Simulation summary

Calculations on a Mo atom (in ClMoO2; bonded to 2 O and Cl, and to S of the surface) of the adsorbed product of the step S-H* + MoO2Cl2 → S-MoO2Cl* + HCl on dimerized Ge(100) (2×1) fully covered by SH/H pairs, one per dimer, with the SH groups in line along one side of the row (coverage 0.78 × 10¹⁴ cm⁻²) with HSE06 ΔSCF on r²SCAN+rVV10 geometries (remark: not checked against measurements; the product may have lower forms; less sure, as electrons probably drifted into a level that the hole pulls down; less sure for a transition metal in a compound) yield a Mo 3d5/2 CLS (reference: Mo bonded to 2 O and 2 Cl in MoO2Cl2 gas) of -3.55 eV.
With HSE06 ΔSCF on r²SCAN+rVV10 geometries, we obtain for a Mo atom (bonded to 6 F, and to 2 O of the surface) of intact adsorbed MoF6 on hydroxylated m-HfO2(-111) surface with terminal OH, bridging OH and H2O coverages of 2.3, 2.3 and 2.3 nm⁻² (coverage 0.76 × 10¹⁴ cm⁻²) (remark: not checked against measurements; a bond of the surface opens; less sure, as electrons probably drifted into a level that the hole pulls down; less sure for a transition metal in a compound) a Mo 3d5/2 CLS relative to Mo coordinated to 6 F in an isolated MoF6 molecule of -4.26 eV.
With RPBE ΔSCF on r²SCAN+rVV10 geometries, we obtain for a Mo atom (in F5Mo; bonded to 5 F, and to Cu of the surface) of the adsorbed product of the step MoF6 → MoF5* + F* on bare Cu(111) (coverage 1.14 per nm²) (remark: not checked against measurements; may be in another magnetic state; the product may have lower forms; less sure for a transition metal in a compound) a work-function-corrected Mo 3d5/2 binding energy shift vs. Mo with 6 bonded F neighbours in MoF6 vapour (Φ of the adsorbate-free surface added) of -9.18 eV.